Computed values

crystal & symmetry & theory & remark & result \\
\hline
intermetallic CaLaYAg & P4mm & optB88-vdW & doubtful & average electron speed at the Fermi level 2.443 10⁵ m/s \\
indium telluride (In$_3$Te) & P4/mmm & PBEsol & - & average electron speed at the Fermi level 8.862 10⁵ m/s \\
ZnAl3 & P4/mmm & r²SCAN & doubtful & average electron speed at the Fermi level 10.97 10⁵ m/s \\
intermetallic Mo$_3$Cr & P4/mmm & PBEsol & - & average electron speed at the Fermi level 4.222 10⁵ m/s; isotropic shear modulus μ (Hill approximation) 118.0 GPa; VRH Young's modulus 309.9 GPa; elastic stiffness constant C$_{11}$ 487.4 GPa; elastic stiffness constant C$_{12}$ 163.2 GPa; elastic stiffness constant C$_{13}$ 173.5 GPa \\
intermetallic Y$_2$NiIn & P4/mmm & MGGAC & doubtful & average electron speed at the Fermi level 4.851 10⁵ m/s \\
intermetallic Sc$_2$RuSn & P4/mmm & r²SCAN & - & average electron speed at the Fermi level 5.328 10⁵ m/s \\
intermetallic MgNbPt$_2$ & P4/mmm & MS-PBEl & doubtful & average electron speed at the Fermi level 6.090 10⁵ m/s \\
Cu3Au-type Cu$_3$Pt & - & AM05 & - & average electron speed at the Fermi level 5.881 10⁵ m/s \\
intermetallic CaY$_2$Ru & P4/mmm & OFR2 & doubtful & average electron speed at the Fermi level 2.734 10⁵ m/s \\
Rh3Ni & Pm-3m & LDA & doubtful & average electron speed at the Fermi level 3.032 10⁵ m/s \\
intermetallic Ca$_2$NiCu & R3m & mBEEF & doubtful & average electron speed at the Fermi level 4.198 10⁵ m/s \\
intermetallic Mg$_2$PtSn & P4/mmm & r²SCAN & - & average electron speed at the Fermi level 7.922 10⁵ m/s \\